Calculated properties

ordered Zr0.25Ti0.75Si [Pmm2] by PW91 (remark: doubtful: it includes the strain energy of another functional's geometry) => formation energy -0.50 eV/atom
TiTaO4 [I-4m2] by r2SCAN (remark: doubtful: it includes the strain energy of another functional's geometry) => formation energy -3.12 eV/atom
Ti2CoCu [P4/mmm] by BLYP (remark: doubtful: it includes the strain energy of another functional's geometry) => formation energy -0.19 eV/atom
Pb4SnS3Te2 [I4mm] by SevenNet-l3i5 (machine-learned potential) => formation energy -0.42 eV/atom